KNaO [No. 129]
functional: DFT-r2SCAN
mass density: 2.67 g cm⁻³
decomposition energy (negative if stable): 2 meV atom⁻¹
cohesive energy (E_coh): 2.85 eV/atom

fluorite-type strontium bromide
functional: r2SCAN+rVV10
mass density: 4.14 g cm⁻³
decomposition energy (negative if stable): 19 meV atom⁻¹
cohesive energy (E_coh): 4.04 eV/atom
measured: SrBr2 (P4/n): cohesive energy 264.7 kcal/mol, or 3.826 eV per atom; SrBr2 (tetragonal, P4/n): density 4.216 g/cm³ (298 K)

NaPd₂Si₂ [No. 139]
functional: DFT-PBEsol
mass density: 5.82 g cm⁻³
DOS at EF: 0.41 per eV per atom

cesium tribromide [No. 62], treated as non-magnetic
functional: r2SCAN+rVV10
mass density: 4.08 g cm⁻³
cohesive energy (E_coh): 2.41 eV/atom

B2 RuGa
functional: DFT-r2SCAN
mass density: 10.52 g cm⁻³
decomposition energy (negative if stable): 5 meV atom⁻¹
cohesive energy (E_coh): 4.89 eV/atom
DOS at EF: 0.88 per eV per atom

LiZrNSe [No. 59]
functional: r2SCAN+rVV10
mass density: 4.65 g cm⁻³
decomposition energy (negative if stable): 31 meV atom⁻¹

CdSn₂Se₃ [No. 164]
functional: DFT-r2SCAN
mass density: 6.27 g cm⁻³
decomposition energy (negative if stable): 76 meV atom⁻¹
cohesive energy (E_coh): 3.01 eV/atom

montroydite (HgO) [Pnma]
functional: r2SCAN+rVV10
mass density: 11.23 g cm⁻³
decomposition energy (negative if stable): -414 meV atom⁻¹
cohesive energy (E_coh): 2.24 eV/atom
measured: density 11.1 g/cm³ (red, orthorhombic, 298 K), cohesive energy 2.0619 eV per atom (rhombic, 0 K)

CaSiHF7 [Cm]
functional: r2SCAN+rVV10
mass density: 2.79 g cm⁻³
decomposition energy (negative if stable): 29 meV atom⁻¹
cohesive energy (E_coh): 4.91 eV/atom

orthorhombic lithium tetrahydroborate
functional: rev-vdW-DF2
mass density: 0.72 g cm⁻³
decomposition energy (negative if stable): -55 meV atom⁻¹
measured: density 0.666 g/cm³

Ca₅Ge₅H₂Br₁₄ [No. 156]
functional: vdW-DF-cx
mass density: 3.65 g cm⁻³
decomposition energy (negative if stable): 44 meV atom⁻¹

Ni3SnSbS2 [R-3m]
functional: DFT-r2SCAN
mass density: 6.97 g cm⁻³
decomposition energy (negative if stable): 55 meV atom⁻¹
cohesive energy (E_coh): 4.00 eV/atom
DOS at EF: 0.30 per eV per atom

K₂BrCl [No. 166]
functional: r2SCAN+rVV10
mass density: 2.47 g cm⁻³
decomposition energy (negative if stable): 3 meV atom⁻¹
cohesive energy (E_coh): 3.29 eV/atom

LiScTe₂ [No. 156]
functional: r2SCAN+rVV10
mass density: 4.54 g cm⁻³
decomposition energy (negative if stable): 50 meV atom⁻¹
cohesive energy (E_coh): 4.06 eV/atom

BiGaSe₃ [No. 8]
functional: r2SCAN+rVV10
mass density: 6.07 g cm⁻³
decomposition energy (negative if stable): 27 meV atom⁻¹
cohesive energy (E_coh): 3.28 eV/atom

Pb₆(Te₂O₆)(TeO₃)₂Br₄ [No. 12]
functional: r2SCAN+rVV10
mass density: 7.41 g cm⁻³
decomposition energy (negative if stable): -11 meV atom⁻¹
cohesive energy (E_coh): 3.91 eV/atom
measured: Pb6(Te2O6)(TeO3)2Br4 (monoclinic): density 7.295 g/cm³ (single crystal, calculated from X-ray cell)

La₂Cd [No. 139]
functional: DFT-r2SCAN
mass density: 6.53 g cm⁻³
decomposition energy (negative if stable): -6 meV atom⁻¹
DOS at EF: 0.72 per eV per atom

Li₆Au₃In₂Sb [No. 119]
functional: DFT-r2SCAN
mass density: 7.94 g cm⁻³
decomposition energy (negative if stable): 32 meV atom⁻¹
cohesive energy (E_coh): 2.81 eV/atom
DOS at EF: 0.24 per eV per atom

lanthanum oxysulfate [No. 121]
functional: r2SCAN+D4
mass density: 5.08 g cm⁻³
decomposition energy (negative if stable): 87 meV atom⁻¹
measured: La2O2(SO4) (orthorhombic): density 5.58 g/cm³ (X-ray density)

Ca₃Ir₄Al₄ [No. 217]
functional: DFT-r2SCAN
mass density: 7.51 g cm⁻³
decomposition energy (negative if stable): 69 meV atom⁻¹
cohesive energy (E_coh): 5.20 eV/atom
DOS at EF: 0.37 per eV per atom

CsRb(BF₄)₂ [No. 166]
functional: DFT-r2SCAN
mass density: 3.24 g cm⁻³
decomposition energy (negative if stable): 4 meV atom⁻¹
cohesive energy (E_coh): 4.99 eV/atom

Cd₂SeI₂ [No. 166]
functional: r2SCAN+rVV10
mass density: 6.16 g cm⁻³
decomposition energy (negative if stable): 35 meV atom⁻¹
cohesive energy (E_coh): 2.34 eV/atom

barium selenite [No. 11]
functional: r2SCAN+rVV10
mass density: 5.14 g cm⁻³
decomposition energy (negative if stable): -141 meV atom⁻¹
cohesive energy (E_coh): 4.82 eV/atom

Tl4Ba3S5 [P-3m1]
functional: r2SCAN+rVV10
mass density: 6.18 g cm⁻³
decomposition energy (negative if stable): 12 meV atom⁻¹
cohesive energy (E_coh): 4.04 eV/atom